Calculations on Ni_Mg (site 2 of 2) in Mg₂SiO₄ [P3̄m1, #164] (substitution level 1/12) with GGA-PBEsol yield a total spin magnetic moment of the cell of 2 μ_B and a highest spin moment of any atom of 1.553 μ_B.
With GGA-PBEsol, we obtain for Ga_Ti (q = 0) in Ga₂Ti₂O₇ [P2₁/c, #14] (supercell size: 44 atoms) (remark: doubtful: the moment doesn't fit the electron count, so bands are partly filled on this k-mesh) a total spin magnetic moment of the cell of 0.732 μ_B and a highest spin moment of any atom of 0.357 μ_B.
Calculations on a neutral Ta vacancy in TaIrO4 [C2/m] (48-atom cell) with r²SCAN yield a total spin magnetic moment of the cell of 3 μ_B and a highest spin moment of any atom of 0.876 μ_B.
Calculations on Mn_Sn in rock-salt SnSe (substitution level 1/16) with B3PW91 yield a total spin magnetic moment of the cell of 5 μ_B and a highest spin moment of any atom of 4.485 μ_B.
With PBEsol+SOC, we obtain for Sc substituting for W in WMoS2Se2 [Pmn21] (1 in 4) (remark: doubtful) a total spin magnetic moment of the cell of 0.014 μ_B and a highest spin moment of any atom of 0.002 μ_B.
With GGA-PBEsol, we obtain for Bi_Pb (site 1 of 2) in KTlPb₂Br₆ [R3, #146] (substitution level 1/6) (remark: doubtful: the moment doesn't fit the electron count, so bands are partly filled on this k-mesh) a total spin magnetic moment of the cell of 0.556 μ_B and a highest spin moment of any atom of 0.170 μ_B.
With DFT-LDA, we obtain for V_Al (q = 0) (site 3 of 3) in Sc₄Al₃N₇ [Cm, #8] (supercell size: 42 atoms) a total spin magnetic moment of the cell of 1.011 μ_B and a highest spin moment of any atom of 0.241 μ_B.
Calculations on Mo_In (6-fold site) in In₃Se₄ [R3̄m, #166] (substitution level 1/12) with r²SCAN (remark: doubtful) yield a total spin magnetic moment of the cell of 2.93 μ_B.
Calculations on Bi substituting for Se (site 2 of 4) in Zn7S3Se4 [R3m] (1 in 12) with r²SCAN+rVV10 (remark: doubtful: the moment doesn't fit the electron count, so bands are partly filled on this k-mesh) yield a total spin magnetic moment of the cell of 0.556 μ_B and a highest spin moment of any atom of 0.122 μ_B.
With HLE17, we obtain for Au_V in MgVO₃ [Cmcm, #63] (25% Au-doped) a total spin magnetic moment of the cell of 2 μ_B and a highest spin moment of any atom of 1.069 μ_B.
With HSE, we obtain for Mg substituting for Ga (next to 1 P and 3 Sb) in InGa3P3Sb [P3m1] (1 in 12) (remark: doubtful) a total spin magnetic moment of the cell of 0.000 μ_B and a highest spin moment of any atom of 0.000 μ_B.
With r²SCAN, we obtain for V_O (q = 0) (next to 4 Y) in Y₂Ni₂O₇ [Fd3̄m, #227] (supercell size: 44 atoms) a total spin magnetic moment of the cell of 2 μ_B and a highest spin moment of any atom of 0.305 μ_B.
With r²SCAN+D3(BJ)-ATM, we obtain for V_As (q = 0) (4-fold site) in CsMg₂Zn₂As₃ [P4̄m2, #115] (supercell size: 32 atoms) (remark: doubtful) a total spin magnetic moment of the cell of 0.333 μ_B and a highest spin moment of any atom of 0.042 μ_B.
With GGA-PBEsol, we obtain for Ge_O in lime (CaO) (3.7% Ge-doped) a total spin magnetic moment of the cell of 2 μ_B and a highest spin moment of any atom of 0.793 μ_B.
With revTPSS, we obtain for V_N (q = 0) (site 4 of 6) in InGa₃Al₂N₆ [P3m1, #156] (supercell size: 36 atoms) (remark: doubtful) a total spin magnetic moment of the cell of 0.007 μ_B and a highest spin moment of any atom of 0.001 μ_B.
With mTASK, we obtain for Cr_Mn in LiMnO₄ [Cmcm, #63] (25% Cr-doped) a total spin magnetic moment of the cell of 1 μ_B and a highest spin moment of any atom of 0.573 μ_B.
With DFT-LDA, we obtain for Ti_Ca in Ca₃Bi₂Sb [P6₃/mcm, #193] (16.7% Ti-doped) (remark: doubtful) a total spin magnetic moment of the cell of 0.500 μ_B and a highest spin moment of any atom of 0.479 μ_B.
With HSE, we obtain for a neutral Ga-on-Cu antisite in Cu2MnGaSe4 [I-42m] (32-atom cell) a total spin magnetic moment of the cell of 18 μ_B and a highest spin moment of any atom of 4.438 μ_B.
Calculations on V substituting for W in RbWCl6 [R-3m] (1 in 4) with HISS yield a total spin magnetic moment of the cell of 3 μ_B and a highest spin moment of any atom of 1.012 μ_B.
With MS-PBEl, we obtain for Cl_O (site 11 of 14) in La₂Si₂O₇ [P1, #1] (substitution level 1/28) a total spin magnetic moment of the cell of 1 μ_B and a highest spin moment of any atom of 0.328 μ_B.
Calculations on V substituting for Al in double perovskite Sr2AlTaO6 [Fm-3m] (1 in 4) with r²SCAN yield a total spin magnetic moment of the cell of 2 μ_B and a highest spin moment of any atom of 1.477 μ_B.
With PBEsol+SOC, we obtain for Nb_In in CdIn₂O₄ [I4₁/amd, #141] (substitution level 1/8) (remark: doubtful: the moment doesn't fit the electron count, so bands are partly filled on this k-mesh) a total spin magnetic moment of the cell of 0.773 μ_B, a highest spin moment of any atom of 0.521 μ_B and a magnitude of the largest atomic orbital magnetic moment of 0.052 μ_B.
With DFT-LDA, we obtain for a neutral Cs interstitial in CsYCdBr6 [P312] (27-atom cell) a total spin magnetic moment of the cell of 0.933 μ_B and a highest spin moment of any atom of 0.281 μ_B.
With r²SCAN+D3(BJ)-ATM, we obtain for Te_Na (q = 0) in Rb₅NaO₂Te [P4/mmm, #123] (supercell size: 36 atoms) a total spin magnetic moment of the cell of 1 μ_B and a highest spin moment of any atom of 0.260 μ_B.